Calculations on Cs3Ta(O2)4 (cesium tetraperoxotantalate) [I-42m, no. 121] with r²SCAN+rVV10 yield an elongation of the Wulff shape of 1, an equilibrium crystal shape (ECS) flatness of 1.07, a percentage of total facet area from the dominant form in the equilibrium morphology of 51 %, an area-weighted mean surface energy from the Wulff construction of 0.41 J m⁻², a 5 nm particle formation energy of -1.574 eV/atom and a Wadell sphericity of the Wulff polyhedron of 0.95.
Calculations on Sc5Te4 [I4/m, no. 87] (no spin) with r2SCAN yield a modulus of elasticity in shear of 19.9 GPa and an E-modulus of 52.3 GPa.
With the study of adsorption in HSE06 (starting from r²SCAN's structures), we obtain for a (0001)-oriented SrNi4O8 surface [R-3m, no. 166] (slab: large) an E_ads of NH3 (HSE06) of -1.08 eV.
Calculations on ScBr3 [R-3] with r²SCAN+rVV10 yield a separation between the STH level and the top of the valence band of 1.48 eV, an energy gain upon hole self-trapping of 0.37 eV and a hole polaron hopping barrier of 0.096 eV.
With r²SCAN+rVV10, we obtain for a (100)-oriented PtPb2 surface [I4/mcm, no. 140] an electron work function of 3.74 eV.
Calculations on BaMgIn11 [C2/m, no. 12] with r²SCAN+rVV10 yield a calculated density of 6.74 g/cm^3, a decomposition energy (negative if stable) of 53 meV atom⁻¹, an E_coh per atom of 2.72 eV/atom and an electronic density of states at the Fermi level N(E_F) of 0.39 per eV per atom.
Calculations on TlF3 (thallium(III) fluoride) [Pnma, no. 62] with DD-r²SCANH with spin-orbit coupling yield a calculated bandgap energy of 4.84 eV.
With r2SCAN, we obtain for Th2Ni2Hg [P4/mbm, no. 127] a calculated density of 12.21 g/cm^3, a decomposition energy (negative if stable) of -33 meV atom⁻¹, an E_coh per atom of 4.79 eV/atom and an electronic density of states at the Fermi level N(E_F) of 0.75 per eV per atom.
Calculations on CrAl35As18P18 [Pm, no. 6] with r²SCANh yield a V/N of 21.6 Å³/atom.
Calculations on a (201)-oriented MoRh16Pt7 surface [Cm, no. 8] with r2SCAN yield a surface energy of 2.50 J m⁻².
Calculations on the (120) surface of V4O7 (tetravanadium heptoxide) [P-1, no. 2] (on: anion, u: V 2) with r²SCAN+U with 2 eV on V yield an energy of adsorption E_ad of H bound to an anion of -1.11 eV.
With r²SCAN+U+rVV10, we obtain for TlCu(SO4)(OH) [P21/m] an interlayer slip barrier per unit area of 13.32 meV/Å² and a sliding energy barrier (higher value if there are two interlayer gaps) of 13.32 meV/Å².